Calculated properties

fragmentation of adsorbed CHOH into CH and OH adspecies on Al-terminated RuAl(100) by harmonic transition-state theory on r2SCAN+rVV10//rev-vdW-DF2 (remark: the same calculation in rev-vdW-DF2 missed its lab check on barriers) → 200 °C forward rate constant, log10(k/s⁻¹) 12.6, 300 °C forward rate constant, log10(k/s⁻¹) 12.7, 400 °C forward rate constant, log10(k/s⁻¹) 12.7, log10 k_b (s⁻¹ per site, unit coverages) at 300 °C 0.0
gaseous GeS, name: germanium monosulfide by PBE0-D3(BJ)//ωB97X-D3(BJ) (remark: not checked against measurements) → adiabatic ionization energy 9.86 eV, electron affinity at the fixed neutral geometry 0.57 eV, adiabatic electron affinity EA_ad 0.72 eV, VDE of the anion 0.80 eV
(0001) surface of β-Si3N4 with OH and NH coverages of 6.0 and 6.0 nm⁻², C atom (in C8H25HfN4; bonded to 3 H and N; C-N 1.44 Å; one of 6 alike) of reacted Hf(NMe2)4 (turned into C8H25HfN4 (with H from the slab, on O)), areal coverage of 0.67 per square nanometer by r2SCAN ΔSCF on r2SCAN+rVV10 geometries (remark: its lab check passed, but had no case like this; the surface is metastable, as it has a lower form; other products may be lower) → C 1s binding energy (referenced to the vacuum level of the adsorbate-free surface, calibrated to one measured line) 290.69 eV
amorphous In-Ga-Zn-O (In:Ga:Zn = 3:2:1), 24 Ga atoms, quenched structure 1, no defects by r2SCAN (remark: not checked against measurements; a learned potential made the glass) → std dev of initial-state ΔBE(Ga 1s) over atomic sites 0.17 eV, minimum initial-state ΔBE(Ga 1s) referenced to the average BE -0.23 eV, highest initial-state Ga 1s core-level shift (CLS) with respect to the atoms' mean binding energy 0.51 eV
bare noncrystalline Al2O3, reaction Ru(EtCp)2 → Ru(EtCp)* + EtCp* (Ru(EtCp)2 = bis(ethylcyclopentadienyl)ruthenium), 1.11 nm² surface unit cell by rev-vdW-DF2//r2SCAN+rVV10 (remark: r2SCAN+rVV10 missed its lab check on barriers; one patch of a glass that a learned potential made; the saddle covers only part of the step) → transition-state energy referenced to the reactants at infinite separation 0.70 eV
otherwise clean GaAs(110) surface, reaction Ga(CH3)2* → GaCH3* + CH3* (decomposition of an adsorbed fragment; the group's CH3 moves to a surface Ga atom that is bonded to its site, and its Ga atom bonds to a surface As atom that is two bonds from its site) at two bonded surface atoms (Ga-CH3 and As-Ga(CH3)2), surface cell area 1.35 nm² by r2SCAN+rVV10 (remark: this method missed its lab check on barriers; a lower path may exist) → ΔE‡ 0.66 eV, backward reaction barrier 0.40 eV
cyclo[C(CH2CH3)(SiH)CHCHCHCH]* decomposition to adsorbed ethylcyclopentadienyl and SiH* over Ni/Si-terminated NiSi(111) by rev-vdW-DF2 (remark: this method missed its lab check; the surface itself rearranges) → forward activation barrier from the adsorbed reactant 0.56 eV
Gd-doped m-Hf0.5Zr0.5O2 (P21/c), 6.25 cat% Gd, with 1.56% compensating O vacancies, no applied stress, one SQS realization with cell contents Hf15Zr15Gd2O63 by r2SCAN+rVV10 → effective coordination number of O 3.4, mean bond length around O 2.138 Å
gas-phase reaction InH2(NEtMe) → InH + HNEtMe by PBE0-D3(BJ) (remark: not checked against measurements) → reaction enthalpy change, ΔH_rxn (298 K) 21.1 kJ/mol, ΔS of reaction at T = 298 K and p = 1 bar 146 J/(mol K)
HNEtMe adsorbed on TiN(111), with a full layer of NH in the places of the next N, coverage 1.08 per nm², intact by r2SCAN+rVV10 (remark: an idealized termination) → E_def(surface) 0.04 eV, adsorbate preparation energy 0.01 eV, interaction energy between the deformed adsorbate and the deformed surface -0.53 eV, nonlocal correlation contribution to the adsorption energy (dispersion) -0.31 eV
hydroxylated (101) face of α-cristobalite (SiO2) bearing 4.9 Q³ silanols per nm², etch step (*O)3Ge(OH) + HF(g) + H2O(g) → (*O)3GeF + H2O(g) + H2O(g) (HF replacing OH, with H2O as the proton's relay; Ge in place of the reacting Si atom), 1.63 nm² supercell by HSE06-D3(BJ)//r2SCAN+rVV10 → calculated energy gap E_g of the thin slab with its surface states prior to the reaction 7.52 eV, highest occupied level of the slab relative to the vacuum level before reaction -9.22 eV, E_LUMO (slab, before reaction, vs. vacuum) -1.70 eV, calculated HOMO–LUMO gap of the thin slab after the step (including surface states, any gaseous product removed) 7.52 eV, highest occupied orbital energy ε_HOMO of the slab relative to E_vac (post-step, any volatile product removed) -9.21 eV, slab LUMO energy vs. vacuum after reaction, with any gas-phase product removed -1.69 eV
Ir(111), with a quarter layer of O in fcc hollows (2×2), surface Ir atom (bonded to 9 Ir, and to N of the adsorbate; 1.1 Å below the adsorbate-free surface's top heavy atom) beside intact adsorbed pyridine, coverage 0.98 per nm² by PBEsol ΔSCF on r2SCAN+rVV10 geometries (remark: its lab check passed, but had no case like this; at best metastable, as a reacted form is lower) → Ir 4f7/2 binding energy (referenced to the Fermi level, calibrated to one measured line) 60.53 eV, Ir 4f7/2 chemical shift referenced to the substrate's own Ir 4f7/2 line -0.28 eV
reaction TiCpCl2* + AlH(CH3)2Cl* → TiHCpCl2* + Al(CH3)2Cl* on Al-terminated Al3Ti(110) by optB88-vdW//rev-vdW-DF2 (remark: the same calculation in rev-vdW-DF2 missed its lab check; a much lower path may exist) → activation barrier with respect to the separately adsorbed reactants 1.03 eV
body-centered cubic Nb, B_{i} defect, at the global minimum of its migration energy profile by RPBE (remark: the same calculation in PBEsol missed its lab check) → Ω_rel 11.2 Å^3
a-Si:H with 10 at.% H (H12Si108 model), reaction Si-H + H2O → Si-OH + H2 of one molecule with one Si-H bond, min. found across such bonds by PBE0-D3(BJ) on r2SCAN+rVV10 geometries (remark: barely checked against measurements; a learned potential made the glass; some cells of the glass have a lower form; probably about 0.2 eV too low, to judge by coupled cluster on molecules) → barrier height ΔE‡ relative to the infinitely separated molecule and glass 1.25 eV
amorphous In-Ga mixed oxide with a molar In-to-Ga ratio of 1:1, In atom (neighbours O at 2.05, 2.14, 2.16, 2.19, 2.22 and 2.24 Å; nearest metal Ga at 2.91 Å; 3.42 Å from the defect) at an O vacancy (charge +2; the missing O was bonded to 1 In and 2 Ga; nearest metals Ga at 1.8 Å, In at 2.3 Å, Ga at 2.7 Å, Ga at 2.8 Å and In at 3.2 Å) by HSE06 on r2SCAN geometries (remark: such values missed their lab check, which had only other elements; a learned potential made the glass; includes a lasting rearrangement of the glass) → ¹¹⁵In quadrupole coupling C_Q (eQV_zz/h) -225 MHz, quadrupolar asymmetry 0.59